Computed values

Calculations on the gas-phase silylation Ni(CH2CHCH2)Cp + Si2H6 → Ni(SiH3)Cp + SiH3CH2CHCH2 with transition-state theory with Eckart tunneling on r²SCAN-D4//ωB97X-D3(BJ) (remark: not checked against measurements; needs a change of spin, so may be far slower) yield a base-10 logarithm of the bimolecular rate constant in cm³ molecule⁻¹ s⁻¹ for the singlet path at 100 °C in the high-pressure limit of -22.7, a base-10 logarithm of the bimolecular rate constant in cm³ molecule⁻¹ s⁻¹ for the singlet path at 200 °C in the high-pressure limit of -21.0, a base-10 logarithm of the bimolecular rate constant in cm³ molecule⁻¹ s⁻¹ for the singlet path at 300 °C in the high-pressure limit of -19.8 and a base-10 logarithm of the bimolecular rate constant in cm³ molecule⁻¹ s⁻¹ for the singlet path at 400 °C in the high-pressure limit of -19.0.

Calculations on the gas-phase abstraction Ni(EtCp)2 + H → Ni(cyclo[C(CH2CH2)CHCHCHCH])(EtCp) + H2 with transition-state theory with Eckart tunneling on PW6B95-D3(BJ)//ωB97X-D3(BJ) (remark: not checked against measurements; spin-contaminated; part of the path wasn't followed, so the barrier may be higher) yield a log10(k_∞/cm³ molecule⁻¹ s⁻¹) at 100 °C of -15.5, a log10(k_∞/cm³ molecule⁻¹ s⁻¹) at 200 °C of -14.7, a log10(k_∞/cm³ molecule⁻¹ s⁻¹) at 300 °C of -14.0 and a log10(k_∞/cm³ molecule⁻¹ s⁻¹) at 400 °C of -13.5.

With transition-state theory with Eckart tunneling on CCSD(T)//ωB97X-D3(BJ), we obtain for the reaction of Al(C2H5)3 with SiH4 to form Al(C2H5)2(SiH3) and C2H6 in the gas phase (remark: not checked against measurements) a log10(k_∞/cm³ molecule⁻¹ s⁻¹) at 100 °C of -30.1, a log10(k_∞/cm³ molecule⁻¹ s⁻¹) at 200 °C of -26.5, a log10(k_∞/cm³ molecule⁻¹ s⁻¹) at 300 °C of -24.1 and a log10(k_∞/cm³ molecule⁻¹ s⁻¹) at 400 °C of -22.4.

With transition-state theory with Eckart tunneling on r²SCAN-D4//ωB97X-D3(BJ), we obtain for the reaction of NbCl5 with SiH2Cl2 to form Nb(SiHCl2)Cl4 and HCl in the gas phase (remark: not checked against measurements) a log10(k_∞/cm³ molecule⁻¹ s⁻¹) at 100 °C of -31.6, a log10(k_∞/cm³ molecule⁻¹ s⁻¹) at 200 °C of -28.1, a log10(k_∞/cm³ molecule⁻¹ s⁻¹) at 300 °C of -25.7 and a log10(k_∞/cm³ molecule⁻¹ s⁻¹) at 400 °C of -24.0.

With transition-state theory with Eckart tunneling on PW6B95-D3(BJ)//ωB97X-D3(BJ), we obtain for the gas-phase reaction Zr(N(CH3)2)4 + cyclo[CH2SiH2CH2SiH2] → Zr(CH2SiH2CH2SiH2N(CH3)2)(N(CH3)2)3 (second reactant: a molecular model of a carbosilane ring of two Si; surface modeled: a low-k organosilicate) (remark: not checked against measurements; another of the model's groups binds in the highest saddle, which may lie too low) a log10(k_∞/cm³ molecule⁻¹ s⁻¹) at 100 °C of -20.0, a log10(k_∞/cm³ molecule⁻¹ s⁻¹) at 200 °C of -19.3, a log10(k_∞/cm³ molecule⁻¹ s⁻¹) at 300 °C of -18.8 and a log10(k_∞/cm³ molecule⁻¹ s⁻¹) at 400 °C of -18.4.

With transition-state theory with Eckart tunneling on r²SCAN-D4//ωB97X-D3(BJ), we obtain for the gas-phase abstraction Hf(N(CH3)2)4 + H → Hf(CH3NCH2)(N(CH3)2)3 + H2 (remark: not checked against measurements) a log10(k_∞/cm³ molecule⁻¹ s⁻¹) at 100 °C of -8.7, a log10(k_∞/cm³ molecule⁻¹ s⁻¹) at 200 °C of -8.8, a log10(k_∞/cm³ molecule⁻¹ s⁻¹) at 300 °C of -8.9 and a log10(k_∞/cm³ molecule⁻¹ s⁻¹) at 400 °C of -9.0.

Calculations on the gas-phase reaction WCl5 + cyclo[NHSiH2NHSiH2] → W(cyclo[NSiH2NHSiH2])Cl4 + HCl (second reactant: a molecular model of a silazane ring of two Si; surface modeled: silicon nitride) with transition-state theory with Eckart tunneling on PW6B95-D3(BJ)//ωB97X-D3(BJ) (remark: not checked against measurements; a structure keeps a stray imaginary mode; overstated, as the saddle lies below the reactants; strong spin-orbit coupling is left out) yield a log10(k_∞/cm³ molecule⁻¹ s⁻¹) at 100 °C of -13.4, a log10(k_∞/cm³ molecule⁻¹ s⁻¹) at 200 °C of -13.7, a log10(k_∞/cm³ molecule⁻¹ s⁻¹) at 300 °C of -13.9 and a log10(k_∞/cm³ molecule⁻¹ s⁻¹) at 400 °C of -14.0.

With transition-state theory with Eckart tunneling on ωB97M-V//ωB97X-D3(BJ), we obtain for the gas-phase ligand exchange Pt(MeCp)(CH3)3 + Zn(C2H5)2 → Pt(C2H5)(MeCp)(CH3)2 + Zn(C2H5)(CH3) (remark: not checked against measurements; a far lower saddle may exist; another path may be far faster) a log10(k_∞/cm³ molecule⁻¹ s⁻¹) at 100 °C of -41.5, a log10(k_∞/cm³ molecule⁻¹ s⁻¹) at 200 °C of -36.3, a log10(k_∞/cm³ molecule⁻¹ s⁻¹) at 300 °C of -32.9 and a log10(k_∞/cm³ molecule⁻¹ s⁻¹) at 400 °C of -30.5.

With transition-state theory with Eckart tunneling on r²SCAN-D4//ωB97X-D3(BJ), we obtain for the protonolysis reaction SiCl(CH3)3(g) + N2H4(g) → SiCl(CH3)2(NHNH2)(g) + CH4(g) (remark: the same calculation in ωB97M-V missed its lab check on rates) a log10(k_∞/cm³ molecule⁻¹ s⁻¹) at 100 °C of -42.3, a log10(k_∞/cm³ molecule⁻¹ s⁻¹) at 200 °C of -36.6, a log10(k_∞/cm³ molecule⁻¹ s⁻¹) at 300 °C of -32.8 and a log10(k_∞/cm³ molecule⁻¹ s⁻¹) at 400 °C of -30.0.

Calculations on the gas-phase protolysis Pt(CH3)3Cp + HCOOH → Pt(HCOO)(CH3)2Cp + CH4 with transition-state theory with Eckart tunneling on PW6B95-D3(BJ)//ωB97X-D3(BJ) (remark: the same calculation in ωB97M-V missed its lab check on rates) yield a log10(k_∞/cm³ molecule⁻¹ s⁻¹) at 100 °C of -33.7, a log10(k_∞/cm³ molecule⁻¹ s⁻¹) at 200 °C of -30.0, a log10(k_∞/cm³ molecule⁻¹ s⁻¹) at 300 °C of -27.5 and a log10(k_∞/cm³ molecule⁻¹ s⁻¹) at 400 °C of -25.7.

Calculations on the gas-phase reaction CH3CH2OH + Si(OH)3(Si(OH)3) → SiH(OH)3 + Si(OH)3(OCH2CH3) (second reactant: a molecular model of an oxygen vacancy, which is an Si-Si bond; surface modeled: silica) with transition-state theory with Eckart tunneling on r²SCAN-D4//ωB97X-D3(BJ) (remark: not checked against measurements) yield a log10(k_∞/cm³ molecule⁻¹ s⁻¹) at 100 °C of -28.9, a log10(k_∞/cm³ molecule⁻¹ s⁻¹) at 200 °C of -26.2, a log10(k_∞/cm³ molecule⁻¹ s⁻¹) at 300 °C of -24.4 and a log10(k_∞/cm³ molecule⁻¹ s⁻¹) at 400 °C of -23.1.

With transition-state theory with Eckart tunneling on CCSD(T)//ωB97X-D3(BJ), we obtain for the gas-phase oxidative addition of CH4 to Ru(CO)3 to form RuH(CH3)(CO)3 (remark: the same calculation in ωB97M-V missed its lab check on rates; part of the path wasn't followed, so the barrier may be higher; overstated, as the saddle lies below the reactants; may be far slower at low pressure; its basis overbinds saddles with such heavy atoms, so the barrier is probably too low) a log10(k_∞/cm³ molecule⁻¹ s⁻¹) at 100 °C of -12.4, a log10(k_∞/cm³ molecule⁻¹ s⁻¹) at 200 °C of -12.6, a log10(k_∞/cm³ molecule⁻¹ s⁻¹) at 300 °C of -12.6 and a log10(k_∞/cm³ molecule⁻¹ s⁻¹) at 400 °C of -12.6.

With transition-state theory with Eckart tunneling on ωB97M-V//ωB97X-D3(BJ), we obtain for the gas-phase reaction MoCl5 + Si(OH)(OSiH3)3 → Mo(OH)Cl4 + SiCl(OSiH3)3 (second reactant: a molecular model of a lone silanol; surface modeled: silica) (remark: not checked against measurements) a log10(k_∞/cm³ molecule⁻¹ s⁻¹) at 100 °C of -23.5, a log10(k_∞/cm³ molecule⁻¹ s⁻¹) at 200 °C of -22.3, a log10(k_∞/cm³ molecule⁻¹ s⁻¹) at 300 °C of -21.5 and a log10(k_∞/cm³ molecule⁻¹ s⁻¹) at 400 °C of -20.9.

Calculations on the gas-phase reaction CH3CH2OH + Si(NH2)(OSiH3)3 → NH3 + Si(OSiH3)3(OCH2CH3) (second reactant: a molecular model of an amino group on oxide; surface modeled: silicon oxynitride) with transition-state theory with Eckart tunneling on ωB97M-V//ωB97X-D3(BJ) (remark: not checked against measurements) yield a log10(k_∞/cm³ molecule⁻¹ s⁻¹) at 100 °C of -25.3, a log10(k_∞/cm³ molecule⁻¹ s⁻¹) at 200 °C of -23.5, a log10(k_∞/cm³ molecule⁻¹ s⁻¹) at 300 °C of -22.4 and a log10(k_∞/cm³ molecule⁻¹ s⁻¹) at 400 °C of -21.5.

With transition-state theory with Eckart tunneling on ωB97M-V//ωB97X-D3(BJ), we obtain for the gas-phase reaction between Al(CH3)2Cl and CH3 yielding Al(CH2)(CH3)Cl and CH4 by abstraction a log10(k_∞/cm³ molecule⁻¹ s⁻¹) at 100 °C of -18.8, a log10(k_∞/cm³ molecule⁻¹ s⁻¹) at 200 °C of -17.7, a log10(k_∞/cm³ molecule⁻¹ s⁻¹) at 300 °C of -16.9 and a log10(k_∞/cm³ molecule⁻¹ s⁻¹) at 400 °C of -16.3.

Calculations on the protonolysis reaction MoO2F2(g) + HCl(g) → MoO2ClF(g) + HF(g) with transition-state theory with Eckart tunneling on PBE0-D3(BJ)//ωB97X-D3(BJ) (remark: the same calculation in ωB97M-V missed its lab check on rates) yield a log10(k_∞/cm³ molecule⁻¹ s⁻¹) at 100 °C of -18.1, a log10(k_∞/cm³ molecule⁻¹ s⁻¹) at 200 °C of -17.1, a log10(k_∞/cm³ molecule⁻¹ s⁻¹) at 300 °C of -16.4 and a log10(k_∞/cm³ molecule⁻¹ s⁻¹) at 400 °C of -15.9.

Calculations on the metathesis reaction SiF4 + SiH3N(CH3)2 → SiF3N(CH3)2 + SiH3F in the gas phase with transition-state theory with Eckart tunneling on PBE0-D3(BJ)//ωB97X-D3(BJ) (remark: not checked against measurements) yield a log10(k_∞/cm³ molecule⁻¹ s⁻¹) at 100 °C of -21.2, a log10(k_∞/cm³ molecule⁻¹ s⁻¹) at 200 °C of -20.0, a log10(k_∞/cm³ molecule⁻¹ s⁻¹) at 300 °C of -19.1 and a log10(k_∞/cm³ molecule⁻¹ s⁻¹) at 400 °C of -18.5.

Calculations on the reaction of RhCl(CO)2 with Si2H6 to form Rh(SiH3)(CO)2 and SiH3Cl in the gas phase with transition-state theory with Eckart tunneling on CCSD(T)//ωB97X-D3(BJ) (remark: not checked against measurements; in ωB97M-V at 300 °C it's limited by collisions, so only an upper bound; overstated, as the saddle lies below the reactants; its basis overbinds saddles with such heavy atoms, so the barrier is probably too low) yield a log10(k_∞/cm³ molecule⁻¹ s⁻¹) at 100 °C of -9.5, a log10(k_∞/cm³ molecule⁻¹ s⁻¹) at 200 °C of -9.4, a log10(k_∞/cm³ molecule⁻¹ s⁻¹) at 300 °C of -9.4 and a log10(k_∞/cm³ molecule⁻¹ s⁻¹) at 400 °C of -9.4.

With transition-state theory with Eckart tunneling on PBE0-D3(BJ)//ωB97X-D3(BJ), we obtain for the gas-phase abstraction Ru(PhEt)(chd) + H → Ru(cyclo[C(CHCH3)CHCHCHCHCH])(chd) + H2 (PhEt: ethylbenzene, chd: 1,3-cyclohexadiene) (remark: not checked against measurements) a log10(k_∞/cm³ molecule⁻¹ s⁻¹) at 100 °C of -12.7, a log10(k_∞/cm³ molecule⁻¹ s⁻¹) at 200 °C of -12.3, a log10(k_∞/cm³ molecule⁻¹ s⁻¹) at 300 °C of -12.1 and a log10(k_∞/cm³ molecule⁻¹ s⁻¹) at 400 °C of -11.8.

Calculations on the gas-phase reaction WF6 + SiH(NH2)3 → WHF5 + SiF(NH2)3 (second reactant: a molecular model of a hydride on nitride; surface modeled: silicon nitride) with transition-state theory with Eckart tunneling on PW6B95-D3(BJ)//ωB97X-D3(BJ) (remark: not checked against measurements; part of the path wasn't followed, so the barrier may be higher) yield a log10(k_∞/cm³ molecule⁻¹ s⁻¹) at 100 °C of -20.6, a log10(k_∞/cm³ molecule⁻¹ s⁻¹) at 200 °C of -19.4, a log10(k_∞/cm³ molecule⁻¹ s⁻¹) at 300 °C of -18.6 and a log10(k_∞/cm³ molecule⁻¹ s⁻¹) at 400 °C of -18.0.

With transition-state theory with Eckart tunneling on PW6B95-D3(BJ)//ωB97X-D3(BJ), we obtain for the gas-phase silylation WF6 + Si2Cl6 → W(SiCl3)F5 + SiCl3F (remark: not checked against measurements) a log10(k_∞/cm³ molecule⁻¹ s⁻¹) at 100 °C of -48.4, a log10(k_∞/cm³ molecule⁻¹ s⁻¹) at 200 °C of -41.4, a log10(k_∞/cm³ molecule⁻¹ s⁻¹) at 300 °C of -36.8 and a log10(k_∞/cm³ molecule⁻¹ s⁻¹) at 400 °C of -33.6.

With transition-state theory with Eckart tunneling on ωB97M-V//ωB97X-D3(BJ), we obtain for the reaction of NiCl2 with SiH4 to form Ni(SiH3)Cl and HCl in the gas phase (remark: not checked against measurements) a log10(k_∞/cm³ molecule⁻¹ s⁻¹) at 100 °C of -27.4, a log10(k_∞/cm³ molecule⁻¹ s⁻¹) at 200 °C of -24.0, a log10(k_∞/cm³ molecule⁻¹ s⁻¹) at 300 °C of -21.7 and a log10(k_∞/cm³ molecule⁻¹ s⁻¹) at 400 °C of -20.1.

With transition-state theory with Eckart tunneling on PBE0-D3(BJ)//ωB97X-D3(BJ), we obtain for the gas-phase protolysis NbCl5 + HN(CH3)2 → Nb(N(CH3)2)Cl4 + HCl (remark: the same calculation in ωB97M-V missed its lab check on rates) a log10(k_∞/cm³ molecule⁻¹ s⁻¹) at 100 °C of -19.0, a log10(k_∞/cm³ molecule⁻¹ s⁻¹) at 200 °C of -18.0, a log10(k_∞/cm³ molecule⁻¹ s⁻¹) at 300 °C of -17.3 and a log10(k_∞/cm³ molecule⁻¹ s⁻¹) at 400 °C of -16.8.

With transition-state theory with Eckart tunneling on CCSD(T)//ωB97X-D3(BJ), we obtain for the gas-phase protolysis Al(CH3)3 + N2H4 → Al(NH2NH)(CH3)2 + CH4 (remark: the same calculation in ωB97M-V missed its lab check on rates) a log10(k_∞/cm³ molecule⁻¹ s⁻¹) at 100 °C of -16.8, a log10(k_∞/cm³ molecule⁻¹ s⁻¹) at 200 °C of -16.2, a log10(k_∞/cm³ molecule⁻¹ s⁻¹) at 300 °C of -15.7 and a log10(k_∞/cm³ molecule⁻¹ s⁻¹) at 400 °C of -15.4.